Simulation summary

formula	case	method	remark	result
SiH3 adsorbed on Ni/Si-terminated NiSi(111) precovered with 1.9 acac per nm²	1.54 nm² cell, acac: acetylacetonate	rev-vdW-DF2	-	net Bader charge on the adsorbate -0.04 e; work function change on adsorption 0.04 eV; highest harmonic wavenumber of the adsorbate 2135 cm-1
gas-phase EI fragmentation pathway BHBr + e⁻ → BH + Br⁺ + 2e⁻	-	r²SCAN-D4//ωB97X-D3(BJ)	not checked against measurements	thermochemical threshold energy at 0 K 16.03 eV